1. C3In2N6 (space group R-3c), magnesium dopant on an indium site, in equilibrium with the host's decomposition products: r²SCAN with HSE06 band edges (remark: further charges may be stable) formation energy ΔEf with the Fermi level at the center of the bandgap 1.09 eV
2. As2BaGa2 (space group P2_1/c), tin dopant on an arsenic site, 4e position (0.24, 0.68, 0.05), grown under conditions most conducive to this defect: r²SCAN+rVV10 with HSE06 band edges formation energy ΔEf with the Fermi level at the center of the bandgap 0.65 eV